Calculated properties

[DFT-r2SCAN] F5NiY (C2/c, No. 15) (remark: not the ground state): net magnetic moment μ = 0.29 Bohr magnetons per atom
[MS-PBEl] FeNi2Pt4 (Immm, No. 71): net magnetic moment μ = 0.89 Bohr magnetons per atom
[DFT-HSE06] MnPtCuAl, (110) film, about 11 Å thick: net magnetic moment μ = 1.10 Bohr magnetons per atom
[DFT-r2SCAN] GeTiSe3 (R-3), sheet, 1 layer: net magnetic moment μ = 0.14 Bohr magnetons per atom
[DFT (LDA)] CrCsTe2 (C2/m, No. 12): net magnetic moment μ = 0.75 Bohr magnetons per atom
[DFT-r2SCAN] Eu2O2S (P-3m1, No. 164), (10-11) surface plane, 8.9 Å film: net magnetic moment μ = 2.40 Bohr magnetons per atom
[DFT-r2SCAN] Al8Co2Fe (Immm, No. 71), (001) surface plane, 5.3 Å film (remark: not the ground state; doubtful): net magnetic moment μ = 0.05 Bohr magnetons per atom
[vdW-DF] MnS3Sn (P21/m, No. 11): net magnetic moment μ = 0.83 Bohr magnetons per atom
[HISS] ordered FeGa0.2Al0.8 (P4/mmm, No. 123), (110) surface plane, 8.1 Å film: net magnetic moment μ = 1.27 Bohr magnetons per atom
[BLYP] CrN4Ti2Zr (R3m, No. 160), (11-20) surface plane, 7.6 Å film: net magnetic moment μ = 0.29 Bohr magnetons per atom
[DFT-r2SCAN] Cl6MnRbV (P312, No. 149): net magnetic moment μ = 0.78 Bohr magnetons per atom
[BEEF-vdW] PuTe2 (P4/nmm), (100) surface, 10.9 Å film: net magnetic moment μ = 1.61 Bohr magnetons per atom
[DFT-PBEsol] rock salt americium phosphide, (001) surface plane, 8.4 Å film: net magnetic moment μ = 3.00 Bohr magnetons per atom
[r²SCAN+rVV10] CrF6InSn (P3, No. 143), 2D slab, 2 layers (remark: doubtful): net magnetic moment μ = 0.33 Bohr magnetons per atom
[DFT-PBEsol] AlNi2Pt3 (Cmmm, No. 65): net magnetic moment μ = 0.19 Bohr magnetons per atom
[DFT-r2SCAN] praseodymium oxytelluride (I4/mmm, No. 139), (100) surface plane, 4.0 Å film: net magnetic moment μ = 0.80 Bohr magnetons per atom
[MVS] Al4Ir2Mn (R-3m, No. 166): net magnetic moment μ = 0.49 Bohr magnetons per atom
[DFT-HSE06] Ir2MnTe6, (010)-cut slab, about 8 Å thick (on the ordered crystal's own axes), with Ru for the outermost Ir: net magnetic moment μ = 0.37 Bohr magnetons per atom
[DFT-PBEsol] Ba3IrO6, (010)-cut slab, about 12 Å thick (on the ordered crystal's own axes), with Se for the outermost O: net magnetic moment μ = 0.20 Bohr magnetons per atom
[HISS] sodium nickel oxide (P21/c, No. 14), (010) surface plane, 7.5 Å film: net magnetic moment μ = 0.25 Bohr magnetons per atom
[DFT (LDA)] S8Sn2TiV (P2/m, No. 10): net magnetic moment μ = 0.06 Bohr magnetons per atom
[DFT-PBEsol] RuCoCu2Al5 (Imm2), (010) surface, 6.2 Å film: net magnetic moment μ = 0.04 Bohr magnetons per atom
[r²SCAN+rVV10] vanadium(III) fluoride (Pnma, No. 62): net magnetic moment μ = 0.50 Bohr magnetons per atom
[DFT-r2SCAN] Co3NiRu2 (P3m1, No. 156), (11-20) surface plane, 5.2 Å film: net magnetic moment μ = 1.15 Bohr magnetons per atom